Computed values

According to RPBE//rev-vdW-DF2, the decomposition of surface-bound Al(CH3)I2 to surface-bound AlI2 and CH3 on aluminum-terminated Al3Ti(110) has an activation energy from the adsorbed reactant of 0.34 eV and an apparent activation barrier, referenced to the gas-phase reactant of -0.70 eV.

According to r2SCAN+rVV10//rev-vdW-DF2, dissociation of adsorbed cyclo[C(CH2CH3)(O)CHCCHCH] into cyclo[C(CH2CH3)(O)CCCHCH]* and H* on Rh(211) (remark: the same calculation in rev-vdW-DF2 missed its lab check; the slab's lower magnetic state isn't used) has an activation energy from the adsorbed reactant of 0.54 eV.

According to rev-vdW-DF2, the reaction Co(tmeda)Cl2* → CoCl2* + tmeda* on Si-terminated CoSi2(111) (tmeda: tetramethylethylenediamine) (remark: this method missed its lab check; the barrier may be far too high, as the path may not begin at the reactant's lowest pose; only an estimate, as no saddle converged) has an activation energy from the adsorbed reactant of 0.31 eV and an apparent activation barrier, referenced to the gas-phase reactant of -1.66 eV.

At the rev-vdW-DF2 level, *CHCCHC → *CCHCC + *H on the Al/Ir-terminated IrAl(110) facet (remark: this method missed its lab check; a much lower path may exist) shows an activation energy from the adsorbed reactant of 1.29 eV.

At the optB88-vdW//rev-vdW-DF2 level, the reaction CH3C* → CH3* + C* on Si-terminated hexagonal MoSi2(10-11) (remark: the same calculation in rev-vdW-DF2 missed its lab check) shows an activation energy from the adsorbed reactant of 2.02 eV.

According to rev-vdW-DF2, the reaction Co(iPr-dad)* → Co(CH3CH(CH3)NCHCNCH(CH3)CH3)* + H* on Co/Si-terminated CoSi(100) (iPr-dad: 1,4-diisopropyl-1,4-diazabutadiene) (remark: this method missed its lab check; the program warned about an electronic state) has an activation energy from the adsorbed reactant of 0.68 eV.

According to rev-vdW-DF2, the reaction CpH* → (Cp)* + H* on Si-terminated IrSi(011) (axes b < a < c) (remark: this method missed its lab check) has an activation energy from the adsorbed reactant of 0.99 eV and an apparent activation barrier, referenced to the gas-phase reactant of -0.89 eV.

According to rev-vdW-DF2, the reaction WF2* → WF* + F* on W(110) (remark: this method missed its lab check) has an activation energy from the adsorbed reactant of 0.71 eV.

At the r2SCAN+rVV10//rev-vdW-DF2 level, the reaction MoO2F2* → MoO2F* + F* on Mo(110) precovered with 10.7 H per nm² (1.12 nm² cell) (remark: the same calculation in rev-vdW-DF2 missed its lab check on clean surfaces' barriers) shows an activation energy from the adsorbed reactant of 0.35 eV, an apparent activation barrier, referenced to the gas-phase reactant of -3.68 eV and a change in apparent activation energy relative to the clean surface, both measured from the gas phase of 0.43 eV.

According to r2SCAN+rVV10//rev-vdW-DF2, the surface reaction CH3NCHC(CH2)OH* → CH3NCHC(CH2)O* + H* on the Ni-terminated δ-Ni2Si(100) surface (axes b < a < c) (remark: the same calculation in rev-vdW-DF2 missed its lab check) has an activation energy from the adsorbed reactant of 0.98 eV and an apparent activation barrier, referenced to the gas-phase reactant of -1.41 eV.

At the rev-vdW-DF2 level, the reaction Ti(N(CH3)2)(NH2)(Cp)* → Ti(N(CH3)2)Cp(NH)* + H* on N/Ti-terminated TiN(100) (remark: this method missed its lab check) shows an activation energy from the adsorbed reactant of 0.93 eV.

At the optB88-vdW//rev-vdW-DF2 level, the reaction BHOCH(CH2N(CH3)2)(CH3)* → BOCH(CH2N(CH3)2)(CH3)* + H* on Ni(111) (remark: the same calculation in rev-vdW-DF2 missed its lab check) shows an activation energy from the adsorbed reactant of 0.13 eV.

At the rev-vdW-DF2 level, the surface reaction SiH3N(C(CH3)(NCH(CH3)2))(CH(CH3)2)(ads) → SiH2N(C(CH3)(NCH(CH3)2))(CH(CH3)2)(ads) + H(ads) on NiSi(111) with Ni/Si termination (remark: this method missed its lab check) shows an activation energy from the adsorbed reactant of 0.21 eV and an apparent activation barrier, referenced to the gas-phase reactant of -1.15 eV.

At the RPBE//rev-vdW-DF2 level, the reaction AlCl2* → AlCl* + Cl* on Al-terminated Al3Ta(110) shows an activation energy from the adsorbed reactant of 0.48 eV.

At the RPBE//rev-vdW-DF2 level, the reaction TiCpCl3* → Ti(cyclo[CCHCHCHCH])Cl3* + H* on Si-terminated C54-TiSi2(111) (remark: the reactant is unbound in this method, so this means little) shows an activation energy from the adsorbed reactant of 1.36 eV.

At the r2SCAN+rVV10//rev-vdW-DF2 level, the dissociation of adsorbed HCOOH into adsorbed HCOO and H on Ir(211) (remark: the same calculation in rev-vdW-DF2 missed its lab check) shows an activation energy from the adsorbed reactant of 0.28 eV and an apparent activation barrier, referenced to the gas-phase reactant of -1.07 eV.